Computed values

Al on Ge's site in CaGeSiO5 [C2/c] was studied in r2SCAN with HSE06 band edges (remark: further charges may be stable), where its FWHM at room temperature of the luminescence from electron capture by a centre of charge 0 equals 0.77 eV.